DFT results

According to r²SCAN, full-Heusler Rh2LiSi has a mean Bader basin volume (Li) of 2.6 Å³, a mean Bader basin volume (Rh) of 17.2 Å³ and a mean Bader basin volume (Si) of 10.4 Å³.
According to r²SCAN, MnSiPO [Pmc2_1] has a volume of 16.4 Å³ per atom.
At the r2SCAN+rVV10 level, LiPaZrSe4 [Imma] shows a sizes of spin moments (with spin-orbit coupling, Pa) of 0.89 μB, a sizes of spin moments (with spin-orbit coupling, Zr) of 0.42 μB and a net spin moment (with spin-orbit coupling) of 1.88 μB per formula unit.
At the r²SCAN level, Zr6RuIr5 intermetallic [P2/m] shows a wavelength (dip in reflectance) of 400 nm and a reflectance (dip in reflectance) of 44 %.
At the r²SCAN level, the 119Sn Mössbauer resonance in Nb3V8Sn intermetallic [P3m1] shows an isomer shift against CaSnO3 or SnO2 (Sn) of 1.24 mm/s, a quadrupole splitting (Sn) of -0.09 mm/s, a field gradient Vzz (Sn) of 1.12 ×10²¹ V/m² and a field gradient's asymmetry (Sn) of 0.00.
According to r²SCAN, Sc2NiPtSb2 (scandium nickel platinum antimonide) [Pm] has a volume of 20.1 Å³ per atom.
According to r2SCAN+U+rVV10, Ni(NO3)2·6H2O [P-1] has a formation energy of -0.94 eV per atom. As measured, it has a formation enthalpy of -528.6 kcal/mol for Ni(NO3)2(H2O)6 (298 K).
According to r²SCAN, BiCoSe2 [R-3m] has an absorption of a small sphere in water (400 to 700 nm) of 17 μm²/μm³ and an absorption of a small sphere in water (700 to 1350 nm) of 5.7 μm²/μm³.
According to r²SCAN, CuAuAl2Se4 [I-42m] has a hole mass (in the ab plane) of 0.86 m_e and a hole mass (along c) of 0.83 m_e.
At the r2SCAN+U level, Ba2V3F12 (barium vanadium fluoride) [P-1] shows a field gradient Vzz (Ba) of -4.90 ×10²¹ V/m², a field gradient's asymmetry (Ba) of 0.04, a quadrupole coupling size (Ba) of 28.0 MHz and a highest NQR line (Ba) of 14.0 MHz.
According to r²SCAN, RbK2PbF8 (rubidium potassium lead fluoride) [P2/m] has a magnetic moment of 0.00 μB per atom.
At the HSE06 level, Ti2PtSi2 (titanium platinum silicide) [C2/m] shows a calculated band gap of 0.00 eV.
At the r2SCAN+rVV10 level, Ba6PSe2Br3 [C2/m] shows a wavelength (dip in reflectance) of 730 nm and a reflectance (dip in reflectance) of 1 %.
According to r²SCAN, SrMg3Cu [P21/m] has a width of hyperbolic range of 0.00 eV and a mean interband ε2 from 800 to 2500 nm of 46.
According to r²SCAN, Ti3Fe4Zn intermetallic [P4/mmm] has an interband ε2 (3 eV) of 17 and an interband ε2 (5 eV) of 8.1.
According to HSE06, Sn2O(C4O4)·H2O [C2/m] has a calculated band gap of 3.13 eV.